PBEsol (partly with r2SCAN force constants) + T-matrix and Boltzmann transport predicts that aluminum-site chromium in α-Al2O3 (1 × 10^20 defects per cm^3, each with charge -1 and 4 unpaired electrons, no scattering by free carriers, mean over crystal directions) (remark: the same calculation in r2SCAN missed its lab check on dopants that give free carriers; the defect's scattering is probably a little low; leaves out scattering by the defect's spin or reorientation; sensitive to a small gap between the defect's levels) has a lattice thermal conductivity (LTC) at T = 200 K of 48.2 W/(m K), a lattice thermal conductivity (LTC) at T = 400 K of 21.3 W/(m K) and a lattice thermal conductivity (LTC) at T = 600 K of 14.3 W/(m K).
HSE06 (partly with r2SCAN force constants) + T-matrix and Boltzmann transport predicts that palladium in an interstitial position in Si (neutral, defect concentration 1 × 10²⁰ cm⁻³) (remark: the same calculation in r2SCAN missed its lab check; rough, as an atom is too loosely held to be harmonic) has a lattice thermal conductivity (LTC) at T = 200 K of 82.0 W/(m K), a lattice thermal conductivity (LTC) at T = 400 K of 54.2 W/(m K) and a lattice thermal conductivity (LTC) at T = 600 K of 40.6 W/(m K).
HSE06 (partly with r2SCAN force constants) + T-matrix and Boltzmann transport gives interstitial Fe in MgO (space group Fm-3m) (charge +3, 5 unpaired electrons, no free-carrier scattering, 1e20 defects/cm³) (remark: the same calculation in r2SCAN missed its lab check on dopants that give free carriers; the defect's scattering is probably a little low; leaves out scattering by the defect's spin or reorientation) a lattice thermal conductivity (LTC) at T = 200 K of 38.7 W/(m K), a lattice thermal conductivity (LTC) at T = 400 K of 24.1 W/(m K) and a lattice thermal conductivity (LTC) at T = 600 K of 17.2 W/(m K).
HSE06 (partly with r2SCAN force constants) + T-matrix and Boltzmann transport gives silicon-site nickel in 4H-SiC (4H, Si(h) site, charge state -2, 2 unpaired electrons, free-carrier scattering neglected, defect concentration 1×10²⁰ cm⁻³, directionally averaged) (remark: the same calculation in r2SCAN missed its lab check on dopants that give free carriers; the defect's scattering is probably a little low; leaves out scattering by the defect's spin or reorientation; from a small supercell, whose images affect the defect strongly) a lattice thermal conductivity (LTC) at T = 200 K of 298 W/(m K), a lattice thermal conductivity (LTC) at T = 400 K of 134 W/(m K) and a lattice thermal conductivity (LTC) at T = 600 K of 92.2 W/(m K).
HSE06 (partly with r2SCAN force constants) + T-matrix and Boltzmann transport predicts that aluminum in an interstitial position in InP (charge state +2, 1 unpaired electron, free-carrier scattering neglected, defect concentration 1 × 10²⁰ cm⁻³) (remark: the same calculation in r2SCAN missed its lab check on dopants that give free carriers; the defect's scattering is probably a little low; leaves out scattering by the defect's spin or reorientation) has a lattice thermal conductivity (LTC) at T = 200 K of 41.8 W/(m K), a lattice thermal conductivity (LTC) at T = 400 K of 23.1 W/(m K) and a lattice thermal conductivity (LTC) at T = 600 K of 16.2 W/(m K).
PBEsol (partly with r2SCAN force constants) + T-matrix and Boltzmann transport gives B on As's site in zinc-blende AlAs (space group F-43m) (neutral, 2 unpaired electrons, 1e20 defects/cm³) (remark: the same calculation in r2SCAN missed its lab check; leaves out scattering by the defect's spin or reorientation; rough, as its electronic state depends on the k-points; sensitive to a small gap between the defect's levels) a lattice thermal conductivity (LTC) at T = 200 K of 34.1 W/(m K), a lattice thermal conductivity (LTC) at T = 400 K of 20.8 W/(m K) and a lattice thermal conductivity (LTC) at T = 600 K of 15.3 W/(m K).
r2SCAN + T-matrix and Boltzmann transport gives boron-site nickel in zincblende BAs (q = +1, defect density 1×10²⁰ cm⁻³, without phonon-carrier scattering) (remark: this method missed its lab check on dopants that give free carriers; rough, as its electronic state depends on the k-points) a lattice thermal conductivity (LTC) at T = 200 K of 107 W/(m K), a lattice thermal conductivity (LTC) at T = 400 K of 77.4 W/(m K) and a lattice thermal conductivity (LTC) at T = 600 K of 65.3 W/(m K).
r2SCAN + T-matrix and Boltzmann transport gives the gallium monovacancy (V_Ga) in GaSb (q = -3, defect density 1×10²⁰ cm⁻³, without phonon-carrier scattering) (remark: this method missed its lab check on dopants that give free carriers; the defect's scattering is probably a little low; a lower structure may have been missed; this charge state may not be the stable one) a lattice thermal conductivity (LTC) at T = 200 K of 16.1 W/(m K), a lattice thermal conductivity (LTC) at T = 400 K of 10.4 W/(m K) and a lattice thermal conductivity (LTC) at T = 600 K of 7.81 W/(m K).
HSE06 (partly with r2SCAN force constants) + T-matrix and Boltzmann transport predicts that indium-site yttrium in InN (direction-averaged, at a neutral defect density of 1e20 cm^-3) (remark: the same calculation in r2SCAN missed its lab check) has a lattice thermal conductivity (LTC) at T = 200 K of 147 W/(m K), a lattice thermal conductivity (LTC) at T = 400 K of 71.5 W/(m K) and a lattice thermal conductivity (LTC) at T = 600 K of 46.2 W/(m K).
r2SCAN + T-matrix and Boltzmann transport gives phosphorus in an interstitial position in zincblende GeSi (space group F-43m) (modeled as ordered, q = -1 defects at 1E20/cm³, no phonon scattering by electrons or holes) (remark: this method missed its lab check on dopants that give free carriers; the real, disordered material conducts heat much less well) a lattice thermal conductivity (LTC) at T = 200 K of 37.8 W/(m K), a lattice thermal conductivity (LTC) at T = 400 K of 25.9 W/(m K) and a lattice thermal conductivity (LTC) at T = 600 K of 20.9 W/(m K).
r2SCAN + T-matrix and Boltzmann transport predicts that aluminum-site manganese in AlSb (defect conc. 1E20/cm3, q = -1, 5 unpaired e⁻, excl. free-carrier scattering) (remark: this method missed its lab check on dopants that give free carriers; the defect's scattering is probably a little low; leaves out scattering by the defect's spin or reorientation) has a lattice thermal conductivity (LTC) at T = 200 K of 43.8 W/(m K), a lattice thermal conductivity (LTC) at T = 400 K of 25.0 W/(m K) and a lattice thermal conductivity (LTC) at T = 600 K of 17.3 W/(m K).
r2SCAN + T-matrix and Boltzmann transport gives interstitial Ti in zinc-blende BP (space group F-43m) (charge +1, 3 unpaired electrons, no free-carrier scattering, 1e20 defects/cm³) (remark: this method missed its lab check on dopants that give free carriers; leaves out scattering by the defect's spin or reorientation) a lattice thermal conductivity (LTC) at T = 200 K of 296 W/(m K), a lattice thermal conductivity (LTC) at T = 400 K of 140 W/(m K) and a lattice thermal conductivity (LTC) at T = 600 K of 101 W/(m K).
HSE06 (partly with r2SCAN force constants) + T-matrix and Boltzmann transport predicts that interstitial Zn in zinc-blende GaAs (space group F-43m) (charge +1, 1 unpaired electron, no free-carrier scattering, 1e20 defects/cm³) (remark: the same calculation in r2SCAN missed its lab check on dopants that give free carriers; the defect's scattering is probably a little low; leaves out scattering by the defect's spin or reorientation; from a small supercell, whose images affect the defect strongly) has a lattice thermal conductivity (LTC) at T = 200 K of 38.1 W/(m K), a lattice thermal conductivity (LTC) at T = 400 K of 21.5 W/(m K) and a lattice thermal conductivity (LTC) at T = 600 K of 15.1 W/(m K).
HSE06 (partly with r2SCAN force constants) + T-matrix and Boltzmann transport predicts that tellurium-site oxygen in ZnTe (charge q = 0, with off-site relaxation of O, n_def = 1×10²⁰ cm⁻³) (remark: the same calculation in r2SCAN missed its lab check) has a lattice thermal conductivity (LTC) at T = 200 K of 10.6 W/(m K), a lattice thermal conductivity (LTC) at T = 400 K of 6.61 W/(m K) and a lattice thermal conductivity (LTC) at T = 600 K of 4.75 W/(m K).
r2SCAN + T-matrix and Boltzmann transport gives Zn on Ga's site in α-Ga2O3 (space group R-3c) (charge +1, 2 unpaired electrons, no free-carrier scattering, 1e20 defects/cm³, averaged over directions) (remark: this method missed its lab check on dopants that give free carriers; the defect's scattering is probably a little low; leaves out scattering by the defect's spin or reorientation; the change in the bonds probably reaches beyond the atoms calculated; sensitive to a small gap between the defect's levels) a lattice thermal conductivity (LTC) at T = 200 K of 25.0 W/(m K), a lattice thermal conductivity (LTC) at T = 400 K of 11.1 W/(m K) and a lattice thermal conductivity (LTC) at T = 600 K of 7.30 W/(m K).
PBEsol (partly with r2SCAN force constants) + T-matrix and Boltzmann transport gives W on Al's site in wurtzite AlN (space group P63mc) (charge +2, 1 unpaired electron, no free-carrier scattering, 1e20 defects/cm³, averaged over directions) (remark: the same calculation in r2SCAN missed its lab check on dopants that give free carriers; the defect's scattering is probably a little low; leaves out scattering by the defect's spin or reorientation; from a small supercell, whose images affect the defect strongly; the force constants are rough; sensitive to a small gap between the defect's levels) a lattice thermal conductivity (LTC) at T = 200 K of 103 W/(m K), a lattice thermal conductivity (LTC) at T = 400 K of 73.2 W/(m K) and a lattice thermal conductivity (LTC) at T = 600 K of 56.5 W/(m K).
r2SCAN + T-matrix and Boltzmann transport predicts that indium-site cobalt in rhombohedral ZnInGaO4 (space group R3m) (ordered supercell, q = +1, 1 unpaired e⁻, free carriers excluded as phonon scatterers, 1×10²⁰ defects/cm³, averaged over all directions) (remark: this method missed its lab check on dopants that give free carriers; the defect's scattering is probably a little low; leaves out scattering by the defect's spin or reorientation; the change in the bonds probably reaches beyond the atoms calculated; the real, disordered material conducts heat much less well) has a lattice thermal conductivity (LTC) at T = 200 K of 35.3 W/(m K), a lattice thermal conductivity (LTC) at T = 400 K of 15.4 W/(m K) and a lattice thermal conductivity (LTC) at T = 600 K of 9.83 W/(m K).
HSE06 (partly with r2SCAN force constants) + T-matrix and Boltzmann transport gives boron-site copper in cubic BN (charge state -1, 1 unpaired electron, free-carrier scattering neglected, defect concentration 1 × 10²⁰ cm⁻³) (remark: the same calculation in r2SCAN missed its lab check on dopants that give free carriers; the defect's scattering is probably a little low; leaves out scattering by the defect's spin or reorientation; rough, as its electronic state depends on the k-points; the force constants are rough) a lattice thermal conductivity (LTC) at T = 200 K of 396 W/(m K), a lattice thermal conductivity (LTC) at T = 400 K of 243 W/(m K) and a lattice thermal conductivity (LTC) at T = 600 K of 221 W/(m K).
PBEsol (partly with r2SCAN force constants) + T-matrix and Boltzmann transport gives nitrogen in an interstitial position in bixbyite In2O3 (q = +3, defect density 1×10²⁰ cm⁻³, without phonon-carrier scattering) (remark: the same calculation in r2SCAN missed its lab check on dopants that give free carriers; the defect's scattering is probably a little low; rough, as an atom is too loosely held to be harmonic) a lattice thermal conductivity (LTC) at T = 200 K of 12.9 W/(m K), a lattice thermal conductivity (LTC) at T = 400 K of 6.99 W/(m K) and a lattice thermal conductivity (LTC) at T = 600 K of 5.05 W/(m K).